Computed values

compound	space group	system	functional	remark	result
Na3H6TaO7	R3	+1.6% biaxial strain in the (0001) plane	PBE	doubtful	hole effective mass (harmonic mean over directions) 5.361 m_e
Al3PAs2	Imm2, No. 44	-	PBEsol	-	distance from P to its farthest first-shell neighbor 2.390 Å
HfNbTi2O8	Cmm2, No. 35	at 5 GPa	PBEsol	-	volume 11.0 Å³/atom
GeSi3O8	C2, No. 5	-0.75% biaxial strain in the (001) plane	PBE	-	hole effective mass (harmonic mean over directions) 2.401 m_e; E_strain 0.571 meV atom⁻¹; mean biaxial stress (tension positive) -0.410 GPa
YGa2AlP4	Cm, No. 8	at 1.5 GPa	HSE06@PBE	-	computed minimum direct energy gap 2.017 eV
Sc2Ti2O7	Fd-3m, No. 227	-	PBEsol	-	conduction-band effective mass 1.08 m_e
rock-salt TiN	Fm-3m	-1% uniaxial strain along [001]	MEAM (force field)	-	E_strain 1.875 meV atom⁻¹; axial stress under uniaxial loading (tensile positive) -6.402 GPa
CaC2	P-1, No. 2	started as P-1 (form 1)	WC	doubtful: it includes the strain energy of another functional's geometry	relative total energy (I4/mmm phase taken as zero) -0.28 meV atom⁻¹